At the TASK level, Cd substituting for Ga (site 2 of 4) in δ-GaSe (P63mc) (12.5% Cd) (remark: doubtful) shows a net spin moment of the cell of 0.156 μB and a largest spin moment on one atom of 0.080 μB.

According to PBEsol+D3(BJ), Au$_{3}$SnSb$_{2}$ (I4/mmm) has a density of states within about 0.4 eV of the Fermi level of 0.429 states/eV per atom.

According to r²SCAN, chlorine replacing phosphorus (ClP) in Cr$_{6}$AlP (Pm-3) (1/4 substitution) has a substitution energy of 5.09 eV.

At the HSE06 level, a (10-10)-oriented surface of IrCo$_{2}$NiGa$_{4}$ (R-3m) (4.7 Å thick) shows a density of states within about 0.2 eV of the Fermi level of 0.228 states/eV per atom, a spin polarisation near the Fermi level of 12.85 % and a largest spin moment on one atom of 1.954 μB.